{"compound": "alpha-Al₂O₃", "system": "Cuᵢ–Ca_Al center, charge +2, spin 1, about C1 symmetry, nucleus: O with 4 Al at 1.90 to 2.13 Å and 1 Cu at 1.92 Å, 1.92 Å from the atom with the most spin", "method": "PBEsol on HSE06 geometries", "isotropic ¹⁷O hyperfine coupling a [MHz]": -16.0, "axial ¹⁷O hyperfine coupling b (A∥ = a + 2b) [MHz]": -14.8, "net spin on the atom (in its Voronoi cell) [electrons]": 0.167}
{"compound": "(010) surface of fluorinated β-Ga₂O₃, 11.6 F atoms/nm²", "system": "ligand transfer F* + SiCl2(CH3)2 → Cl* + SiFCl(CH3)2, which hands Cl to a top Ga atom (originally bonded to 3 F and 2 O), 1.37 nm² supercell", "method": "ωB97M-V//r²SCAN+rVV10", "remark": "not checked against measurements; the ligand ends on another atom; the surface is metastable, as it has a lower form", "reaction energy (from the separated reactants to the separated products) [eV]": -0.83, "desorption energy of the gaseous product [eV]": 0.39}
{"compound": "initially bare Si(100), with buckled dimers (p(2×2)), after adsorbing 13.5 F per nm²", "system": "removal of one surface atom as SiF4(g), 1.18 nm² cell", "method": "rev-vdW-DF2//r²SCAN+rVV10", "remark": "not checked against measurements; a rebuilt layer, which a real surface needn't reach; an upper bound", "removal energy (at the easiest site found, with any ligands taken from the surface) [eV]": 1.28}
{"compound": "Bi substituting for Cu at the Σ9 (221)[1-10] symmetric tilt grain boundary in fcc Cu", "system": "one Bi atom per 0.39 nm² of boundary, pulled along its normal at 0 K with the lateral lattice held, 80-site bicrystal 5.1 Å across at its narrowest with boundaries 12 Å apart, strain counted from the clean bicrystal's length, tension positive", "method": "RPBE", "normal stress (at 14.25% strain) [GPa]": 6.4, "normal stress (at 15% strain) [GPa]": 6.5}
{"compound": "Cl-covered Si₀.₅Ge₀.₅(100) surface (2×1, 1 Cl on each dimer atom)", "system": "etch step (*Ge)SiCl3 + H(g) → *Ge• + SiHCl3(g) (H• breaking the last Si-Ge back bond, from the Si side; once the site has reacted with 2 Cl2), at a site with one Si that starts bonded to Cl at 2.07, Cl at 2.07, Cl at 2.08, Cl at 2.69 and Ge at 2.55 Å, whose 2.55 Å bond breaks, 1.22 nm² cell", "method": "r²SCAN+rVV10", "remark": "includes the strain of a crowded layer; one random arrangement of the alloy", "zero-point correction to the adsorption energy before reaction [eV]": 0.02}
{"compound": "F⁻-induced Ge-Si bond rupture with NH₄⁺ present in the Ge(SiH₃)₃-SiH₃ cluster model of SiGe in aqueous media", "system": "direct mechanism without adduct formation, not the lowest-energy route found, 3 extra explicit waters, 1 mol L⁻¹ pre-associated etchant", "method": "ωB97M-V/C-PCM//B3LYP-D4", "remark": "this method missed its lab check; ωB97M-V's barriers for Ge and SiGe are far above those from measured etch rates", "Gibbs energy barrier at 25 °C (largest rise from the reactants or any minimum reached first) [kJ/mol]": 201.1}
{"compound": "elementary step RuH₂(PF₃)₄* → RuH(PF₃)₄* + H* on O-covered Ru(0001) with 7.5 preadsorbed O atoms per nm²", "system": "supercell area of 1.59 nm²", "method": "harmonic transition-state theory on optB88-vdW//rev-vdW-DF2", "remark": "the same calculation in rev-vdW-DF2 missed its lab check on clean surfaces' barriers; an adsorbed state may be short-lived; it may split as it lands; may be too fast, as any rise to the separated fragments isn't counted", "log10 of the forward rate constant in s⁻¹ (200 °C)": 6.9, "log10 of the forward rate constant in s⁻¹ (300 °C)": 7.9, "log10 of the forward rate constant in s⁻¹ (400 °C)": 8.7}
{"compound": "Mg adatom on Ag(111)", "system": "non-reacted adsorption configuration", "method": "RPBE", "remark": "the same calculation in r2SCAN+rVV10 missed its lab check", "binding energy against the free atom (positive if bound) [eV]": 0.89}
{"compound": "4H-SiC", "system": "Ta_Si, 4H polytype, charge 0, spin 1/2, on the quasi-cubic site of Si, about C1 symmetry, nucleus: Si with 4 C at 1.85 to 1.89 Å, 3.15 Å from the atom with the most spin, mean of 2 alike", "method": "HSE06", "remark": "not fully relaxed; the isotropic part lacks core polarization", "isotropic ²⁹Si hyperfine coupling a [MHz]": -53.4, "axial ²⁹Si hyperfine coupling b (A∥ = a + 2b) [MHz]": -2.64}
{"compound": "rhodium incorporated at one Si lattice site 4.2 Å beneath the TaSi₂(101̄2) surface (Si-terminated)", "method": "RPBE on rescaled rev-vdW-DF2 geometries", "remark": "the same calculation in rev-vdW-DF2 missed its lab check on pure metals", "substitution energy (Rh taken from solid Rh, Si returned to solid Si) [eV]": 1.07}
{"compound": "In-Ga-O in the amorphous phase (In:Ga at. ratio 2:1)", "system": "Ga atom (bonded to 4 O; 2.83 Å from the defect) at interstitial H (charge +1; as a hydroxyl; nearest metals Ga at 2.4 Å, In at 2.6 Å, Ga at 2.8 Å, Ga at 2.9 Å and In at 3.0 Å)", "method": "HSE06 on r²SCAN geometries", "remark": "such values missed their lab check; a learned potential made the glass", "quadrupole coupling C_Q of ⁷¹Ga [MHz]": -16.3}
{"compound": "bilayer of WSiGeN4 (N-Ge-N-W-N-Si-N from the bottom) on WSiGeN4 (N-Si-N-W-N-Ge-N from the bottom) in AbBcBbA BcCaCcB stacking", "system": "registry given bottom first, anions in caps", "method": "optB86b-vdW", "remark": "not checked against measurements", "valence band maximum relative to the vacuum above [eV]": -5.002, "conduction band minimum relative to the vacuum above [eV]": -3.496}